Calculated properties

With PBEsol (partly with r2SCAN force constants) + T-matrix and Boltzmann transport, we obtain for the point defect Ca_{Si} in 4H-CSi in P6₃mc, #186 (4H polytype, quasi-cubic (k) Si site, charge -2, no free-carrier scattering, 1e20 defects/cm³) (remark: the same calculation in r2SCAN missed its lab check on dopants that give free carriers; the defect's scattering is probably a little low; from a small supercell, whose images affect the defect strongly) an average phonon-defect scattering rate at 2 THz of 0.71 ns⁻¹, an average phonon-defect scattering rate at 3 THz of 6.1 ns⁻¹, an average phonon-defect scattering rate at 4 THz of 100 ns⁻¹, an average phonon-defect scattering rate at 6 THz of 120 ns⁻¹, an average phonon-defect scattering rate at 8 THz of 110 ns⁻¹ and an average phonon-defect scattering rate at 12 THz of 83 ns⁻¹.
With RPBE//rev-vdW-DF2, we obtain for the reaction Al(CH₃)₃* + RuF₅* → Al(CH₃)₃F* + RuF₄* on the Al-terminated RuAl(100) surface (remark: a lower minimum lies just before the saddle; DFT didn't follow the whole path) an activation barrier with respect to the separately adsorbed reactants of 0.25 eV.
Calculations on InP in F-43m, #216 (under a constant hydrostatic tension of 2 GPa, in tension along [100], other stresses relaxed, stress and strain counted from the hydrostatic state) with r²SCAN yield an enthalpy change ΔH at a tensile strain of 15% of 120.4 meV per atom, an enthalpy change ΔH at a tensile strain of 17.5% of 163.9 meV per atom, an enthalpy change ΔH at a tensile strain of 20% of 213.4 meV per atom, an enthalpy change ΔH at a tensile strain of 22.5% of 268.3 meV per atom, an enthalpy change ΔH at a tensile strain of 25% of 327.9 meV per atom and an enthalpy change ΔH at a tensile strain of 27.5% of 391.3 meV per atom.
With harmonic transition-state theory on RPBE//rev-vdW-DF2, we obtain for the reaction Sc(Me-amd)Cp2* → Sc(CH3NC(CH3)NCH2)Cp2* + H* on Al/Sc-terminated Al3Sc(111) (Me-amd: N,N'-dimethylacetamidinate) (remark: the reactant is unbound in this method, so this means little) a log10 kf(200 °C) in s⁻¹ of 1.2, a log10 kf(300 °C) in s⁻¹ of 3.2 and a log10 kf(400 °C) in s⁻¹ of 4.7.
Calculations on the reaction Mo(PhEt)* + O* → Mo(cyclo[C(CHCH3)CHCHCHCHCH])* + OH* on Mo(321) (PhEt: ethylbenzene) with rev-vdW-DF2 yield a carbon-hydrogen distance in the activated complex (bond being broken) of 1.51 Å, a hydrogen-oxygen distance in the activated complex (bond being formed) of 1.14 Å, a magnitude of the imaginary frequency at the transition state in the rigid-slab approximation of 780 cm⁻¹, a total net Bader charge of the adsorbed species in the TS geometry of -2.03 e and a ZPE difference between transition state and initial state of -0.12 eV.
Calculations on the gas-phase dissociative electron attachment e⁻ + WOCl4(OMe2) → WOCl3(OMe2) + Cl⁻ with ωB97M-V//ωB97X-D3(BJ) (remark: not checked against measurements) yield an Eth (thermochemical, 0 K) of -1.13 eV.
With r2SCAN+rVV10, we obtain for the reaction Cl* + H* → HCl(g) (recombinative desorption) at neighbouring atoms of two dimers in one row (Si-Cl and Si-H) on Si(001) 2×1 surface, H-terminated away from the reaction site, with one As atom immediately beneath the site (2.36 nm² cell) a ZPE correction to Ea of -0.08 eV and a difference in zero-point energy between the separated products and the reactant state (products minus reactant) of -0.07 eV.
With HSE06 on r2SCAN geometries, we obtain for an In atom (bonded to 5 O; 3.96 Å from the defect) at an O vacancy (charge 0; the missing O was bonded to 2 In, 1 Ga and 1 Zn; nearest metals In at 2.1 Å, Zn at 2.2 Å, In at 2.3 Å, Ga at 2.4 Å and Zn at 3.3 Å) in amorphous InGaZnO4 (remark: such values missed their lab check, which had only other elements; a learned potential made the glass) a ¹¹⁵In NMR quadrupolar coupling parameter C_Q of -197 MHz.